herzenbergite (stannous sulfide), Be substituting for Sn, 1/16 substitution by PET-OMat-S (machine-learned potential) → substitutional energy -0.38 eV
Zr4AuSnC2 in P-6m2, Pt substituting for Au, 1 in 4 by DFT (PBEsol) → substitutional energy -0.39 eV
Sn5Ge7 in P3, In substituting for Sn (next to 1 Ge and 3 Sn), 1 in 15 by hybrid DFT (HSE06) → substitutional energy 0.40 eV
trigonal Al$_{7}$GaSb$_{8}$ in P3m1, Sn substituting for Al (site 3 of 7), 1/21 substitution by hybrid DFT (HSE06) (remark: doubtful: it includes the strain energy of another functional's geometry) → substitutional energy 1.37 eV